BaGa2H2 (space group P-3m1), r2SCAN structure; LAK (remark: its Fermi surface is small, so slight doping could change this greatly); mean Fermi velocity: 5.04 ×10⁵ m/s
Σ53 (950)[001] symmetric tilt grain boundary in bcc Ta; PBEsol + Landauer transport (remark: the same calculation in r2SCAN missed its lab check; may depend on the cell's size); specific resistance: 0.644 fΩ m²; mean electron reflection probability: 53.5 %; Landauer conductance per area: 0.8306 ×10¹⁵ S/m²
gaseous SiHF3, 10 Pa in 100 Pa of N2; unimolecular rate theory on ωB97M(2)//PBE0-D3(BJ) (remark: the same calculation in ωB97M-V missed its lab check on main-group rates); log10 of the total one-step unimolecular decomposition rate in s⁻¹ (100 °C): -37.1; log10 of the total one-step unimolecular decomposition rate in s⁻¹ (200 °C): -26.3; log10 of the total one-step unimolecular decomposition rate in s⁻¹ (300 °C): -19.2; log10 of the total one-step unimolecular decomposition rate in s⁻¹ (400 °C): -14.3
a free-standing (-101) film of 8 cation layers cut from monoclinic (P21/c) ZrO2, with 3 × (O replaced by 2 F) on each face per 35 Å² cell; r²SCAN+rVV10 (remark: not checked against measurements); effective coordination number in cation layer 1 (counted from the surface, mean of both faces): 5.7; effective coordination number in cation layer 2 (counted from the surface, mean of both faces): 7.2; effective coordination number in cation layer 3 (counted from the surface, mean of both faces): 6.7; effective coordination number in cation layer 4 (counted from the surface, mean of both faces): 6.8
the aqueous cleavage of the Ge-H bond of GeH3-H by F⁻, 3 further explicit waters, etchant at 1 mol/L, direct path with no adduct; DLPNO-CCSD(T)/CBS//B3LYP-D4 plus ωB97M-V/SMD solvation (remark: this method missed its lab check; ωB97M-V's barriers for Ge and SiGe are far above those from measured etch rates); Gibbs energy barrier at 25 °C (largest rise from the reactants or any minimum reached first): 185.4 kJ/mol; log10 of the Eyring rate per bond in s⁻¹ (25 °C, 1 mol/L of etchant): -19.7
wurtzite-type AlN with zinc substituted on 25% and silicon on 25% of the cation sites, stress-free, one quasi-random Al24Zn12Si12N48 cell, single domain; DFT-r2SCAN (remark: the same calculation in r2SCAN+rVV10 missed its lab check); piezoelectric constant d33: 3.5 pm/V; piezoelectric constant d31: -1.6 pm/V; piezoelectric constant d15: -2.6 pm/V; piezoelectric constant d33,f of a clamped film (along c): 2.63 pm/V
Al3Pd2 (space group P-3m1), aluminum monovacancy; DFT-r2SCAN (remark: not checked against measurements); migration volume (in the basal plane): 2.0 Å³; Vineyard attempt frequency (in the basal plane): 13 THz; magnitude of the saddle's imaginary frequency (in the basal plane): 3.7 THz
half-monolayer (2×1) phase of O in triply coordinated sites on Mo(110), surface Mo atom (bonded to O and 10 Mo, and to Cl of the adsorbate; 1.1 Å below the adsorbate-free surface's top heavy atom; one of 2 alike) beside intact adsorbed MoCl5, coverage 0.89 per nm²; r²SCAN on r²SCAN+rVV10 geometries (remark: partly dissociated, with a bond stretched by over 18%; at best metastable, as a reacted form is lower); Bader charge of Mo (ground state): 0.48 e; Bader charge of Mo (with the core hole, counting its charge): 0.04 e
ferroelectric Pca2_1 Hf0.5Zr0.5O2(001) film sandwiched between W(110) electrodes under short-circuit conditions, 8 cation planes thick, ordered alloy, bcc W strained to fit the film, abrupt single-domain model, polarization counted from cubic fluorite, with 1/6 O removed for each outermost cation at its top interface, polarized toward the top interface; RPBE on r²SCAN+rVV10 geometries (remark: not checked against measurements); out-of-plane electric field in the film (negative if it opposes the polarization): 0.7 MV/cm
gas-phase reaction HfCp2Cl2 + B(OH)(OSiH3)2 → Hf(OB(OSiH3)2)Cp2Cl + HCl, second reactant: a molecular model of boron's hydroxyl; surface modeled: silica; transition-state theory with Eckart tunneling on ωB97M-V//ωB97X-D3(BJ) (remark: not checked against measurements); log10 of the rate constant in cm³ molecule⁻¹ s⁻¹ (100 °C, high-pressure limit): -20.1; log10 of the rate constant in cm³ molecule⁻¹ s⁻¹ (200 °C, high-pressure limit): -19.4; log10 of the rate constant in cm³ molecule⁻¹ s⁻¹ (300 °C, high-pressure limit): -19.0; log10 of the rate constant in cm³ molecule⁻¹ s⁻¹ (400 °C, high-pressure limit): -18.6
cubic yttrium sesquioxide, zinc replacing yttrium, in its lowest form at each charge; DFT-r2SCAN (remark: not checked against measurements); lowest principal value of the elastic dipole (positive if it expands the crystal) (charge -1, Fermi level at the valence band top): -6.7 eV; middle principal value of the elastic dipole (positive if it expands the crystal) (charge -1, Fermi level at the valence band top): -6.7 eV; highest principal value of the elastic dipole (positive if it expands the crystal) (charge -1, Fermi level at the valence band top): -2.8 eV
gas-phase dissociative electron attachment e⁻ + Ni(NMe2)2 → Ni(NMe2)⁻ + NMe2; PBE0-D3(BJ)//ωB97X-D3(BJ) (remark: not checked against measurements; a ground state's spin is unsure); thermochemical threshold energy at 0 K: 2.01 eV
the aqueous equilibrium [Pb(NO3)(H2O)4]⁺ ⇌ [Pb(NO3)(OH)(H2O)3] + H⁺, ligand, in any protonation state: nitrate; ωB97M-V/SMD//B3LYP-D4 with 12 explicit outer waters (remark: this method missed its lab check; the method's mean absolute error on like measurements is 1.6 log units); pKa at 25 °C: 5.7; standard Gibbs energy of reaction at 25 °C: 32.4 kJ/mol
aqueous conversion of [Sb(C6H6O7)(OH)(H2O)] (square pyramidal, singlet, ligand bound by 1 alcohol O and 2 carboxyl O, protonated at carboxyl O ×2) to [Sb(C6H6O7)(OH)(H2O)] (seesaw, singlet, ligand bound by 1 alcohol O and 1 carboxyl O, protonated at carboxyl O ×2), ligand, in any protonation state: citrate; ωB97M-V/SMD//B3LYP-D4 with 12 explicit outer waters and a learned potential's vibrations (remark: not checked against measurements; unsure by about 10 kJ/mol); standard Gibbs energy change at 25 °C: 13.0 kJ/mol
surface reaction CH3NH2* → CH2NH2* + H* on the Si-terminated PtSi(011) surface (axes b < a < c); harmonic transition-state theory on optB88-vdW//rev-vdW-DF2 (remark: the same calculation in rev-vdW-DF2 missed its lab check on barriers; the barrier may be too low, as DFT didn't follow the whole path; a much lower path may exist); log10 of the forward rate constant in s⁻¹ (200 °C): -1.2; log10 of the forward rate constant in s⁻¹ (300 °C): 1.3; log10 of the forward rate constant in s⁻¹ (400 °C): 3.2; log10 of the backward rate constant in s⁻¹ (300 °C, per site at unit coverages): 1.6; log10 of the reaction probability per collision from the gas (300 °C): -3.1
the reaction CCO* → C2* + O* on Rh(111); harmonic transition-state theory on rev-vdW-DF2 (remark: this method missed its lab check on barriers); log10 of the forward rate constant in s⁻¹ (200 °C): -15.8; log10 of the forward rate constant in s⁻¹ (300 °C): -11.0; log10 of the forward rate constant in s⁻¹ (400 °C): -7.6; log10 of the backward rate constant in s⁻¹ (300 °C, per site at unit coverages): -2.2
Ti at the Al(111)/Ti-terminated TiN(111) coincidence interface, one solute atom per 0.90 nm², matched at 13:12 surface cells, rotated by 16.1°, TiN strained by -1.7% and -1.7%; RPBE (remark: the same calculation in r2SCAN missed its lab check; an idealized interface, with no sites tried inside the TiN; may depend on the cell's size; the fracture surfaces are metastable; the conductor would break within itself first); Rice-Wang change in the work of separation per solute atom (negative if embrittling) (solute on the TiN fracture surface): 1.98 eV
atomic F adsorbed on fluorinated anatase TiO2(101), with 5.2 terminal F and 5.2 bridging F per nm², coverage 0.86 per nm²; rev-vdW-DF2//r²SCAN+rVV10 (remark: not checked against measurements); adsorption energy (negative if bound): -0.89 eV; adsorption energy (against half a free F2 molecule): 0.29 eV
clean (100)-oriented TiN surface, reacted HBr (split into Br (on Ti) and H (on Ti)), coverage 0.86 per nm²; r²SCAN on r²SCAN+rVV10 geometries (remark: other products may be lower); work function with the adsorbate: 4.20 eV
amorphous-phase In2O3, In atom (bonded to 5 O; 3.75 Å from the defect) at interstitial H (charge -1; as a hydroxyl; nearest metals In at 2.7 Å, In at 2.9 Å, In at 2.9 Å, In at 3.0 Å and In at 3.2 Å); LAK on r²SCAN geometries (remark: such values missed their lab check, which had only other elements; a learned potential made the glass; the structure isn't a minimum in HSE06; it may ionize in a larger cell; metals trap two of the electrons, and in HSE06 such forms are almost never as stable as charge +1; includes a lasting rearrangement of the glass); quadrupole coupling C_Q of ¹¹⁵In: -162 MHz
gaseous SiCl(NHMe), name: chloro(methylamido)silicon; binary-encounter-Bethe (BEB) theory on Hartree-Fock orbitals with an ωB97M-V threshold (remark: not checked against measurements); total electron-impact ionization cross section at 10 eV: 0.138 Å²; total electron-impact ionization cross section at 12 eV: 0.673 Å²; total electron-impact ionization cross section at 15 eV: 2.00 Å²; total electron-impact ionization cross section at 20 eV: 4.56 Å²; total electron-impact ionization cross section at 30 eV: 8.13 Å²; total electron-impact ionization cross section at 50 eV: 10.9 Å²
a free-standing (111) film of 5 cation layers cut from polar orthorhombic (Pca21) Hf0.5Zr0.5O2, polar axis c, Hf and Zr in alternate planes, with 1 H2O taken up on each face and 1 × (H⁺ taken off on the positive face and H⁺ added on the negative face) per 45 Å² cell; one-shot HSE06 on r²SCAN+rVV10 orbitals and geometries (remark: not checked against measurements; sensitive to the arrangement of H; the k-mesh can miss a band edge); ionisation energy (polarization's positive face): 7.35 eV; ionisation energy (polarization's negative face): 6.66 eV; electron affinity (polarization's positive face): 1.99 eV; electron affinity (polarization's negative face): 1.31 eV; calculated band gap (counting any surface states): 5.3 eV
gas-phase silyl group transfer between GaF3 and Si2H6 producing Ga(SiH3)F2 and SiH3F; PW6B95-D3(BJ)//ωB97X-D3(BJ) (remark: not checked against measurements); reaction enthalpy at 298 K: -97.2 kJ/mol
wurtzite Al0.75Sc0.25N containing 8.33 at.% gadolinium relative to total cations, stress-free, one quasi-random Al32Sc12Gd4N48 cell, lowest unconstrained path found for polarization reversal in 48 formula units; HSE06 on r²SCAN+rVV10 geometries (remark: 4f levels left out); calculated band gap (at the transition state): 3.9 eV